At the r²SCAN level, Sr4SBr6 [P42/nmc, #137] shows a r2SCAN E_g w/o SOC of 4.46 eV. According to r²SCAN, Rb2SrSn2S4 [C2/m] has a r2SCAN E_g w/o SOC of 1.12 eV.